Computed values

## LaBiAl2O6 (P4_2/mcm)
LDA results
energy difference ΔE with respect to the I-42m ordered configuration: 2.359 meV per atom

## Cr3PtN (Pm-3m), no spin
rSCAN results
remark: doubtful: it includes the strain energy of another functional's geometry
total energy with respect to the ferromagnetically initialized calculation: 150.2 meV per Cr atom

## BiAlO3 (P6_3/mmc)
GW (G0W0@PBEsol) results
calculated direct gap E_g,dir: 2.516 eV

## CaBi2 (Cmcm)
r²SCAN results
E_form: -0.62 eV/atom